DFT results

An F atom (bonded to 2 Ga of the surface) of reacted MoF6 (split into F4Mo (on Ga and O) and 2 × F (on Ga)) on bare (010) β-Ga₂O₃ (coverage 0.73 per nm²) was studied in HSE06 ΔSCF on r2SCAN+rVV10 geometries (remark: not checked against measurements; the surface is metastable, as it has a lower form; other products may be lower), where its core-level F 1s binding-energy shift (relative to F bonded to Mo in gaseous MoF6) equals -2.02 eV.

Within ωB97M-V/C-PCM//B3LYP-D4, OH⁻-induced Si–Si cleavage of Si(SiH₃)₃-SiH₃ in water (cluster model for Si) (3 further explicit waters, etchant at 1 mol/L, associative path) (remark: this method missed its lab check; no saddle was found, so a constrained structure stands in for it; in ωB97M-V/SMD it lies below a neighboring minimum, so is no barrier from that side) is found to have a Gibbs energy of the second transition state relative to the separated reactants (Si-Si breaks, 25 °C) of 32.8 kJ/mol.

Within r2SCAN+rVV10, a neutral N atom on Si's site in clean Si(001)-2×1 treated in a periodic cell of four dimers (1.18 nm² cell) (remark: includes a rearrangement of the surface; the dopant has lost some of that site's bonds) is found to have a mean length of the N atom's bonds to the host (in the second atomic layer) of 1.81 Å.

Within HSE06 ΔSCF on r2SCAN geometries, an O atom (neighbours Ga at 1.90 Å (which has 5 O), In at 2.06 Å (5 O), In at 2.12 Å (6 O); 2.75 Å from the defect) at interstitial H (charge -1; as H on metal; nearest metals In at 1.8 Å, In at 2.0 Å, Ga at 2.9 Å, In at 3.1 Å and In at 3.3 Å) in a-InGaO (In:Ga = 3:1) (remark: not checked against measurements; a learned potential made the glass; usually not the lowest form at this charge; without the cell's charged background, about 0.2 eV higher per unit of positive charge) is found to have a core-level O 1s binding-energy shift (relative to its element's mean in the defect-free film) of 0.04 eV.

Within r²SCAN, La interstitial in a-W₆₄B₂₀N₁₆ (relaxed from the largest voids, mean over sites) (remark: a learned potential made the glass) is found to have a Bader charge of La (at the easiest hop's saddle) of 1.40 e, a Bader volume of La (at the easiest hop's saddle) of 17.9 Å³, a magnetic moment of La (at the easiest hop's saddle) of 0 μB and a distance from La to its nearest atom (at the easiest hop's saddle) of 2.41 Å.

a shorted capacitor of wurtzite Al0.67Sc0.33N (0001) between Mo(110) electrodes (8 cation planes thick, ordered alloy with zigzag chains of the rarer cation, bcc Mo strained to fit the film, abrupt single-domain model, with 1/3 N removed and 1/3 O added for each outermost cation at its top interface, polarized away from the top interface, at the interface that the polarization points away from) was studied in r2SCAN+rVV10 (remark: not checked against measurements), where its areal density of contacts from the film's Al to the electrode's Mo equals 12.1 per nm², its shortest length of contacts from the film's Al to the electrode's Mo equals 2.69 Å, its mean length of contacts from the film's Al to the electrode's Mo equals 3.02 Å, its areal density of contacts from the film's Sc to the electrode's Mo equals 13.3 per nm², its shortest length of contacts from the film's Sc to the electrode's Mo equals 2.70 Å and its mean length of contacts from the film's Sc to the electrode's Mo equals 3.22 Å.

the gas-phase oxidative addition TaHCp2 + SiH4 → TaH2(SiH3)Cp2 was studied in collision theory for hard spheres 5 Å across (remark: not checked against measurements; no saddle was found, and the real rate may be far lower; needs a change of spin, so may be far slower; another path, which needs no crossing of spins, may set the rate; may be far slower at low pressure), where its log10 of an upper bound on the rate constant in cm³ molecule⁻¹ s⁻¹ (100 °C, singlet path, high-pressure limit) equals -9.4, its log10 of an upper bound on the rate constant in cm³ molecule⁻¹ s⁻¹ (200 °C, singlet path, high-pressure limit) equals -9.3, its log10 of an upper bound on the rate constant in cm³ molecule⁻¹ s⁻¹ (300 °C, singlet path, high-pressure limit) equals -9.3 and its log10 of an upper bound on the rate constant in cm³ molecule⁻¹ s⁻¹ (400 °C, singlet path, high-pressure limit) equals -9.3.

Within r2SCAN+rVV10, an F atom (bonded to N, and to Hf of the surface) of intact adsorbed NF3 on pristine monoclinic HfO₂(001) (coverage 0.95 per nm²) (remark: the surface is metastable, as it has a lower form; at best metastable, as a reacted form is lower) is found to have a bond length F-N of 1.53 Å, a bond length F-Hf (to the surface) of 2.41 Å and a height above the adsorbate-free surface's top heavy atom of 1.0 Å.

Within r2SCAN+rVV10, a rearranged variant of OH/a-Al₂O₃ after 0.9 F-for-OH substitutions per nm² (1.11 nm² cell) (remark: a rebuilt layer, which a real surface needn't reach; one patch of a glass that a learned potential made) is found to have a number of broken back bonds in the cell of 1.

The etch step (*Si)2(*SiH)Si(NH2) + HCl(g) → (*Si)2SiCl(NH2) + *SiH2 (HCl breaking the Si-Si dimer bond) on Si(100)-(2×1), with one NH2 and one H on each dimer, and every NH2 on the same side of the row (1.18 nm² cell) was studied in rev-vdW-DF2//r2SCAN+rVV10 (remark: not checked against measurements; a proton is already shared or passed in the adsorbed state), where its adsorption energy before reaction (negative if bound) equals -0.95 eV.

one Pd atom filling a monovacancy 2.1 Å beneath the Cu(111) surface was studied in rev-vdW-DF2 (remark: this method missed its lab check on pure metals), where its substitution energy (Pd taken from solid Pd, Cu returned to solid Cu) equals -0.35 eV and its segregation energy (from the like site 4.1 Å deep, negative if this site is favored) equals 0.08 eV.

HfO₂ (polar orthorhombic Pca2₁) doped with Ca on 6.25% of the cation sublattice and charge-balanced by vacancies on 3.12% of O sites (clamped to the polar phase's (111) plane at 0% biaxial strain, in its own lowest orientation, one quasi-random Hf30Ca2O62 cell) was studied in HSE06 on r2SCAN+rVV10 geometries (remark: not checked against measurements), where its theoretical band gap (counting any defect levels) equals 5.16 eV.

Within HSE, a •In≡P2O dangling bond with an added F, near the HfO₂/InP(001) interface with In termination (1.0 Å into the InP from interface 2, the lower cation-terminated (001) face of InP against HfO2) (remark: one site in one model; one charge is only metastable; a lower structure may be missing; the passivant also bonds to other atoms; the passivant doesn't stay bonded at the defect; the defect moves or rebonds away from this site; its depth differs with its charge; this method missed its lab check) is found to have a transition level above valence band of InP (+2/+1) of 2.16 eV.

Within HSE, Alᵢ in alpha-MoO₃ [Pnma] (remark: a lower state may be missing; this method missed its lab check on levels) is found to have an emission width at 300 K (hole capture at charge +2) of 0.59 eV.

the abstraction AlH(CH₃)₂(g) + O(g) → AlH(CH₂)(CH₃)(g) + OH(g) was studied in ωB97X-D3(BJ), where its C-H distance (reacting bond in the first reactant) equals 1.11 Å, its C-H Mayer bond order (reacting bond in the first reactant) equals 0.93, its Hirshfeld charge on the Al in the first reactant equals 0.55 e and its Hirshfeld charge on the C at the reaction site in the first reactant equals -0.32 e.

Within r2SCAN+rVV10, the (001) face of fluorinated anatase TiO₂ (terminal F: 4.7 per nm²) after 3.1 O per nm² were each replaced by 2 F atoms (1.28 nm² cell) (remark: a rebuilt layer, which a real surface needn't reach; from a provisional projection) is found to have a mean ICOHP of the intact back bonds to O before the modification (surface Ti bonded to 1 F of the added atoms) of -4.30 eV and a mean ICOHP of the intact back bonds to O after the modification (surface Ti bonded to 1 F of the added atoms) of -4.40 eV.

A Ga atom (bonded to 4 O; 3.55 Å from the defect) at interstitial H (charge -1; as H on metal; nearest metals Ga at 1.7 Å, Zn at 1.7 Å, Ga at 3.0 Å, Ga at 3.1 Å and Ga at 3.2 Å) in a-GaZnO (Ga:Zn = 5:1) was studied in LAK on r2SCAN geometries (remark: such values missed their lab check; a learned potential made the glass; usually not the lowest form at this charge; includes a lasting rearrangement of the glass), where its quadrupole coupling C_Q of ⁷¹Ga equals -17.1 MHz.

the product complex of the gas-phase ligand exchange Sb(N(CH3)2)3 + Si2H6 → SbH(N(CH3)2)2 + CH3N(CH3)SiH2SiH3 (singlet) was studied in r2SCAN-D4//ωB97X-D3(BJ) (remark: not checked against measurements), where its enthalpy at 298 K relative to the separated reactants equals -49.6 kJ/mol.

the reaction Mo(HBr)(NH)Br3* → Mo(NH)Br3* + HBr* on Mo/N-terminated β-Mo2N(001) was studied in harmonic transition-state theory on rev-vdW-DF2 (remark: this method missed its lab check on barriers; the program warned about an electronic state), where its log10 of the backward rate constant in s⁻¹ (300 °C, per site at unit coverages) equals 4.7.

Within PBE0-D3(BJ)//ωB97X-D3(BJ), the gas-phase dissociation CoCp(C4H6) → CoCp + 1,3-C4H6 (ligand: butadiene) (remark: not checked against measurements) is found to have a bond dissociation energy at 0 K of 2.32 eV.

Within B2GP-PLYP-D3(BJ)//ωB97X-D3(BJ), the gas-phase dissociative ionization e⁻ + Mg(NMe2)(OH) → Mg(OH) + NMe2⁺ (rearranged) + 2 e⁻ (remark: not checked against measurements) is found to have a thermochemical threshold energy at 0 K of 8.57 eV.

outward diffusion of O at the Al-terminated RuAl(100) surface (the most weakly bound atom of an adsorbed layer of 5.6 O atoms/nm² (4 per cell), with the others left on the surface, from its most stable site 2.15 to 4.3 Å deep to that up to 2.15 Å deep) was studied in r2SCAN+rVV10 on rescaled rev-vdW-DF2 geometries (remark: not checked against measurements; the saddle leads to a state with another adatom moved; not the effective barrier, as the route passes a lower minimum that would trap the atom), where its energy of the saddle point relative to the starting site (without zero-point energy) equals 1.52 eV.

SOCl₂ adsorbed on Ir(111)-(2×2)-O with 0.25 ML O in fcc hollows (coverage 0.98 per nm², intact) was studied in rev-vdW-DF2 (remark: at best metastable, as a reacted form is lower in r2SCAN+rVV10), where its shortest bond from adsorbate S to surface Ir equals 2.22 Å.

An O atom (bonded to 2 In and 1 Ga; 2.55 Å from the defect) at an O vacancy (charge +2; the missing O was bonded to 2 In, 1 Ga and 1 Zn; nearest metals In at 2.3 Å, Zn at 2.3 Å, In at 2.9 Å, Ga at 2.9 Å and Ga at 3.4 Å) in In-Ga-Zn oxide (amorphous, 2:3:1 metal atomic ratio) was studied in HSE06 on r2SCAN geometries (remark: such values missed their lab check; a learned potential made the glass), where its quadrupole coupling C_Q of ¹⁷O equals -3.22 MHz.

Interstitial Fe in monoclinic ZrO2 [P21/c] (charge +3, 3 unpaired electrons, no free-carrier scattering, averaged over directions) was studied in PBEsol (partly with r2SCAN force constants) + T-matrix and Boltzmann transport (remark: the same calculation in r2SCAN missed its lab check on dopants that give free carriers; the defect's scattering is probably a little low; leaves out scattering by the defect's spin or reorientation; the host's anharmonic force constants fit less well than usual), where its lattice thermal conductivity at 300 K (1e17 defects/cm³) equals 10.7 W/(m K), its lattice thermal conductivity at 300 K (1e18 defects/cm³) equals 10.7 W/(m K), its lattice thermal conductivity at 300 K (1e19 defects/cm³) equals 10.4 W/(m K), its lattice thermal conductivity at 300 K (1e20 defects/cm³) equals 8.71 W/(m K) and its lattice thermal conductivity at 300 K (1e21 defects/cm³) equals 4.73 W/(m K).

gaseous WCp (name: (cyclopentadienyl)tungsten) was studied in ωB97M-V//ωB97X-D3(BJ) (remark: a ground state's spin is unsure; a structure keeps a stray imaginary mode), where its adiabatic electron affinity equals 0.80 eV.

Within PBE0-D3(BJ)//ωB97X-D3(BJ), the gas-phase dissociation As(OH)(OiPr)2 → As(OiPr)2 + OH (remark: not checked against measurements) is found to have a bond dissociation energy at 0 K of 3.76 eV.

Within r2SCAN-D4/SMD//B3LYP-D4, the reaction in which OH⁻, accompanied by N(CH₃)₄⁺, splits the Si–N bond of the silicon nitride model fragment Si(NHSiH₃)F₂-NHSiH₃ in an aqueous medium (3 further explicit waters, etchant at 1 mol/L, its parts already together, associative path) (remark: this method missed its lab check; ωB97M-V's Si-N barriers are far below those from measured etch rates) is found to have a Gibbs energy barrier at 25 °C (largest rise from the reactants or any minimum reached first) of 41.4 kJ/mol and a log10 of the Eyring rate per bond in s⁻¹ (25 °C, 1 mol/L of preassociated etchant) of 5.5.

Within harmonic transition-state theory on RPBE//rev-vdW-DF2, SiH₃Cl* scission to SiH₃* + Cl* on Si-terminated CoSi₂ (111) precovered by 3.4 C5H4Et (EtCp) nm⁻² (1.49 nm² cell) (remark: the layer has a lower arrangement that the search missed; no saddle, and the path may rise further; the reactant is unbound in this method, so this means little) is found to have a log10 of the forward rate constant in s⁻¹ (200 °C) of -16.1, a log10 of the forward rate constant in s⁻¹ (300 °C) of -11.0 and a log10 of the forward rate constant in s⁻¹ (400 °C) of -7.5.

The recoil ejection of MoF from the surface of initially bare Mo(100), then modified (added F: 2.5 per nm²) (kick along the outward normal to the group MoF as a whole with ligands that it shared with its neighbours, which has 9 Mo-Mo and 1 F-Mo bonds to the surface and whose Mo lies 1.67 Å below the highest atom, 0.79 nm² cell at 0 K, one trajectory after a recoil of 7.908 eV) was studied in r2SCAN molecular dynamics, where its kinetic energy of the MoF along the normal (at 15.34 fs) equals 6.54 eV, its kinetic energy of the MoF along the normal (at 31.86 fs) equals 4.86 eV, its kinetic energy of the MoF along the normal (at 50.37 fs) equals 3.62 eV, its kinetic energy of the MoF along the normal (at 73.57 fs) equals 2.57 eV, its kinetic energy of the MoF along the normal (at 96.45 fs) equals 1.91 eV and its kinetic energy of the MoF along the normal (at 128.17 fs) equals 1.26 eV.

Within r2SCAN on r2SCAN+rVV10 geometries, a Si atom (in C4H13N2Si; bonded to H and 2 N, and to O of the surface) of the adsorbed product of the step O-H* + SiH(NMe2)3 → O-SiH(NMe2)2* + HNMe2 on hydroxylated w-ZnO(10-10), 3.0 OH_t + 3.0 OH_b + 3.0 H₂O per nm² (coverage 0.75 per nm²) (remark: the product may have lower forms) is found to have a Bader charge of Si (ground state) of 3.00 e, a Bader charge of Si (with the core hole, counting its charge) of 2.83 e and an adsorbate's gain of Bader electrons with the core hole (which overstates the charge transfer) of 0.26.

An O atom (neighbours Ga at 1.99 Å (which has 5 O), In at 2.06 Å (4 O), In at 2.07 Å (5 O); 3.16 Å from the defect) at an O vacancy (charge 0; the missing O was bonded to 2 In, 1 Ga and 1 Zn; nearest metals Zn at 1.8 Å, In at 1.9 Å, In at 2.7 Å, Ga at 3.3 Å and Ga at 3.5 Å) in amorphous InGaZnO4 (cooled at 270 K/ps) (1 eV broadening, energy scale calibrated to ZnO's measured peak) was studied in LAK with a full core hole on r2SCAN geometries (remark: not checked against measurements; a learned potential made the glass; includes a lasting rearrangement of the glass), where its peak cross-section of the O K-edge absorption (1st of 3 peaks) equals 0.95 Mb, its peak cross-section of the O K-edge absorption (2nd of 3 peaks) equals 0.71 Mb and its peak cross-section of the O K-edge absorption (3rd of 3 peaks) equals 0.58 Mb.